Compound; Case; Method; Remark; Result
amorphous SiO2 surface with an OH density of 4.1 nm⁻²; "reaction Mo(CO)6 → Mo(CO)5* + CO at a full inhibitor layer of bis(dimethylamino)dimethylsilane (bound by SiMe2(NMe2)2 + H* → SiC4H12N* + C2H7N; 2.1 per nm²), less one molecule per cell,, slab cell with a surface area of 1.45 nm²"; r²SCAN+rVV10; "one patch of a glass that a learned potential made; the reference layer relaxed to a lower form; the slab has a lower form"; "reacting Mo-O distance at the transition state 3.10 Å; reacting Mo-C distance at the transition state 3.22 Å"
amorphous Si3N4 with surface densities of 4.3 NH2 and 4.3 NH per nm²; "reaction [C11H19O2]* + Mo(CO)6 → [C11H19O2]Mo(CO)5* + CO at a full inhibitor layer of 2,2,6,6-tetramethyl-3,5-heptanedione (enol) (bound by Hthd + NH2* → C11H19O2* + NH3; 1.7 per nm²), less one molecule per cell,, slab cell with a surface area of 1.16 nm²"; r²SCAN+rVV10; "one patch of a glass that a learned potential made; the reference layer relaxed to a lower form; the slab has a lower form"; "reacting Mo-O distance at the transition state 2.69 Å; reacting Mo-C distance at the transition state 2.78 Å"
amorphous Al2O3 surface with an OH density of 7.2 nm⁻²; "reaction [CH3O3S]* + MoO2Cl2 → Cl* + [CH3O3S]MoO2Cl at a full inhibitor layer of methanesulfonic acid (bound by MeSO3H + OH* → CH3SO3* + H2O; 3.6 per nm²), less one molecule per cell,, slab cell with a surface area of 1.11 nm²"; r²SCAN+rVV10; "one patch of a glass that a learned potential made; the slab has a lower form"; "reacting Mo-O distance at the transition state 2.15 Å; reacting Cl-Al distance at the transition state 2.37 Å; reacting Mo-Cl distance at the transition state 2.50 Å; reacting O-Al distance at the transition state 2.31 Å"
native oxide of Co metal (wurtzite CoO(0001) model, 5.7 bridging OH groups per nm²); "reaction MoCl5 → MoCl4* + Cl* at a full inhibitor layer of aniline (bound by aniline + OH* → C6H6N* + H2O; 3.6 per nm²), slab cell with a surface area of 1.40 nm²"; r²SCAN+rVV10; its electronic state is in doubt; "reacting Mo-O distance at the transition state 2.66 Å; reacting Cl-Co distance at the transition state 3.01 Å; reacting Mo-Cl distance at the transition state 2.50 Å"